{"formula": "Co₆PdPtZr₈", "sg": "P2/m", "xc": "r2SCAN meta-GGA", "net spin moment [μB/atom]": 0.41}
{"formula": "Co₃MnPt₂", "sg": "C2/m", "xc": "HSE06 hybrid DFT", "remark": "doubtful: the cell isn't fully relaxed", "net spin moment [μB/atom]": 1.91}
{"formula": "Ti6Nb3FeCo2", "sg": "Cmmm", "xc": "mBEEF", "net spin moment [μB/atom]": 0.12}
{"formula": "La₂NiO₆Pt", "sg": "C2/m", "case": "spin spiral, turn angle 120°", "xc": "WC", "net spin moment [μB/atom]": 0.00}
{"formula": "CoHfPd₂", "sg": "P4/mmm", "xc": "MS2", "net spin moment [μB/atom]": 0.21}
{"formula": "PuPd", "sg": "Pnma", "xc": "BEEF-vdW", "net spin moment [μB/atom]": 2.89}
{"formula": "Fe4RhPd2Ni", "sg": "P4/mmm", "xc": "OFR2", "net spin moment [μB/atom]": 1.67}
{"formula": "Mn₃TaZr₂", "sg": "P4/mmm", "case": "ε_[001] = +1.6%, uniaxial", "xc": "optPBE-vdW", "net spin moment [μB/atom]": 0.17}
{"formula": "CoNi", "sg": "C2/m", "xc": "SCAN", "net spin moment [μB/atom]": 1.29, "observed": "CoNi (Fm-3m): saturation moment per atom = 1.2 μB (extrapolated to 0 K and infinite field, magnetic induction)"}
{"formula": "Mo₂Se₈TaV", "sg": "P3m1", "case": "ε_[11-20] = +0.75%, uniaxial", "xc": "rev-vdW-DF2", "net spin moment [μB/atom]": 0.07}
{"formula": "Bi₂Cd₃Pr", "sg": "P-3m1", "xc": "PBEsol+SOC", "net spin moment [μB/atom]": 0.41}
{"formula": "L12 Fe₃Ga", "case": "ε_[110] = +1%, uniaxial", "xc": "optB88-vdW+SOC", "net spin moment [μB/atom]": 1.72}
{"formula": "MnNi₅", "sg": "P-62m", "case": "(0001) in-plane biaxial strain of -2.25%", "xc": "DFT (PBEsol)", "net spin moment [μB/atom]": 0.89}
{"formula": "CoRh2Pd2", "sg": "I4/mmm", "xc": "r2SCAN meta-GGA", "net spin moment [μB/atom]": 0.98}
{"formula": "Fe₅Ga₄Mn", "sg": "P4/mmm", "case": "under +2.25% shear between [100] and [001]", "xc": "DFT (PBEsol)", "net spin moment [μB/atom]": 0.44}
{"formula": "C₁₆H₂₄F₄CuN₂", "sg": "C2", "xc": "DFT-LDA", "net spin moment [μB/atom]": 0.02}
{"formula": "AuEu", "sg": "Cmcm", "case": "(001) in-plane biaxial strain of +0.8%", "xc": "DFT (PBEsol)", "net spin moment [μB/atom]": 3.56}
{"formula": "BaFeGeO₆", "sg": "P312", "xc": "vdW-DF-C09", "net spin moment [μB/atom]": 0.22}
{"formula": "F₆OsSr", "sg": "R-3m", "xc": "r2SCANh", "net spin moment [μB/atom]": 0.25}
{"formula": "Al₃CoCu", "sg": "I4mm", "case": "lattice fixed to that of RuCuAl₃", "xc": "WC", "net spin moment [μB/atom]": 0.06}
{"formula": "CoMn₄Ni₁₅", "sg": "P4/mmm", "xc": "SOGGA", "net spin moment [μB/atom]": 1.13}
{"formula": "Al₄GdIn₂Y", "sg": "P4/mmm", "xc": "DFT (PBEsol)", "net spin moment [μB/atom]": 0.86}
{"formula": "Ba₂Fe₃O₈Y", "sg": "P4/mmm", "xc": "HSE06 hybrid DFT", "net spin moment [μB/atom]": 1.07}
{"formula": "Co₅Cu", "sg": "C2/m", "xc": "DFT (PBEsol)", "net spin moment [μB/atom]": 1.31}